First-principles data

Crystal  Symmetry  System  Method  Remark  Result
BaCaAg2Zn2  C2/m  Sr substituting for Ca, 1 in 4  HSE06  -  ΔE_sub 0.26 eV
NiCu6  P-1  -  MACE-MPA-0 (machine-learned potential)  -  volume 11.9 Å^3/atom
MgY2Cu2  P4/mbm  -  r2SCAN+D3(BJ)  -  density of states within about 0.4 eV of the Fermi energy 0.814 states/eV per atom
Ir2Pt  -  (010) film, about 12 Å thick, with Rh for the outermost Ir  r²SCAN  -  E_vac − EF 5.41 eV
vanadium ditelluride (VTe2)  R3m  -  PBEsol+DMFT  -  largest long-lived d-shell local moment in the paramagnetic state 0.781 Bohr magnetons; largest instantaneous d-shell magnetic moment 2.013 Bohr magnetons; quasiparticle mass renormalisation 1.781
PdNi7  R-3m  Cu substituting for Ni (site 3 of 4), 14.3% Cu  PBEsol+DMFT  -  largest long-lived d-shell local moment in the paramagnetic state 0.432 Bohr magnetons; largest instantaneous d-shell magnetic moment 1.043 Bohr magnetons
Pd5Sn  R32  (10-10) slab, 5.5 Å thick film  HSE06  -  theoretical band gap Eg 0.00 eV
Ag8Zn2Ga  -  (001) thin film, thickness t ≈ 12 Å (ordered-cell indices), Li substitution at the outermost Ag sites  PBEsol  -  density of states within about 0.2 eV of the Fermi energy 0.344 states/eV per atom
CoB2O4  C2/c  Sb substituting for Co, 12.5% Sb  HISS  not the ground state  theoretical width of the largest electronic gap close to EF 2.462 eV; theoretical energy gap between occupied and unoccupied states 2.462 eV; total spin moment per cell 20 Bohr magnetons; max. atomic spin moment ms 2.725 Bohr magnetons
ordered Ti2Ge0.5Si0.5  P4/mcc  (101) slab, 5.8 Å thick film  LDA  -  density of states within about 0.2 eV of the Fermi energy 1.153 states/eV per atom
Ga2Al2N3P  R3m  -  r²SCAN  -  density of states within about 0.4 eV of the Fermi energy 0.078 states/eV per atom
Sc4BiTe3  Pmmm  -  r²SCAN  -  ΔHf -1.18 eV per atom